DFT results

According to LDA, ZrNbSi₂Bi₂ (space group P4mm) has an electronic density of states near the Fermi level (within about 0.4 eV) of 0.367 states/eV per atom.
According to PBEsol, TaTi₂Sc₃N₆ (space group C2/m) has an electronic density of states near the Fermi level (within about 0.4 eV) of 0.319 states/eV per atom.
According to optB88-vdW, titanium on the vanadium site in VHf₂N₃ (space group P3̄m1) (1 in 4) (remark: doubtful) has an electronic density of states near the Fermi level (within about 0.4 eV) of 0.452 states/eV per atom.
According to r²SCAN, FeRh4ZnIn2 (space group P4/mmm) has an electronic density of states near the Fermi level (within about 0.4 eV) of 0.283 states/eV per atom, a spin polarisation in the vicinity of the Fermi level of -29.49 %, a modulus of rigidity (Hill average) of 79.44 GPa, an E_Hill of 208.9 GPa, a C11 of 305.1 GPa and a C12 of 111.1 GPa.
At the PBEsol level, a neutral Sc vacancy (next to 1 In, 7 Pd and 6 Sc) in Sc6Pd5In (space group C2/m) (24-atom cell) shows an electronic density of states near the Fermi level (within about 0.4 eV) of 0.714 states/eV per atom.
At the GAM level, a neutral vacancy on the platinum sublattice in Au₇Pt (space group Fm3̄m) (32-atom cell) shows an electronic density of states near the Fermi level (within about 0.4 eV) of 0.285 states/eV per atom.
At the MS-B86bl level, a neutral iridium-on-manganese antisite in Ir₅MnMg₂B₂ (space group P4/mbm) (40-atom cell) (remark: not the ground state) shows an electronic density of states near the Fermi level (within about 0.4 eV) of 0.397 states/eV per atom, a spin polarisation in the vicinity of the Fermi level of 30.41 %, a net magnetic moment of the simulation cell (spin only) of 8.65 μ_B and a highest spin moment of any atom of 3.208 μ_B.
At the MGGAC level, Pb₂AsI (space group R3m) shows an electronic density of states near the Fermi level (within about 0.4 eV) of 0.061 states/eV per atom.
At the HSEsol level, Nb₂TiSi₂ (space group P4/mbm) shows an electronic density of states near the Fermi level (within about 0.4 eV) of 0.234 states/eV per atom.
At the PBEsol level, Mo₇W₅ (space group P2/m) shows an electronic density of states near the Fermi level (within about 0.4 eV) of 0.579 states/eV per atom.
According to vdW-DF2, a neutral lanthanum-on-barium antisite in NiLaCa₂Ba (space group P4/mmm) (30-atom cell) has an electronic density of states near the Fermi level (within about 0.4 eV) of 1.120 states/eV per atom.
According to PBEsol, Zr substituting for Ti in TiWRu3Co3 (space group P4mm) (1 in 4) has an electronic density of states near the Fermi level (within about 0.4 eV) of 1.119 states/eV per atom.
At the HSE06 level, a neutral helium interstitial defect in Ti₂Ba₂O₅ (space group P4/mmm) (36-atom cell) shows an electronic density of states near the Fermi level (within about 0.4 eV) of 0.262 states/eV per atom.
At the r2SCAN+SOC level, silver on the rhodium site in RhNb (space group P4/mmm) (1 in 16) shows an electronic density of states near the Fermi level (within about 0.4 eV) of 0.797 states/eV per atom.
According to PBEsol, a neutral Pt vacancy (13-fold site) in Pt2PdGe (space group Fmmm) (32-atom cell) has an electronic density of states near the Fermi level (within about 0.4 eV) of 0.373 states/eV per atom.
According to MS-PBEl, a neutral Si interstitial in Mg2Si (space group P-62m) (54-atom cell) has an electronic density of states near the Fermi level (within about 0.4 eV) of 0.140 states/eV per atom.